Calculated properties

r²SCAN gives Ba8Mn3Os4WO24 (R-3m) a r2SCAN saturation magnetization μ_0M_s of 0.00 T.
r²SCAN gives Mn2Tl3As2 (I4/mmm) a r2SCAN saturation magnetization μ_0M_s of 0.00 T.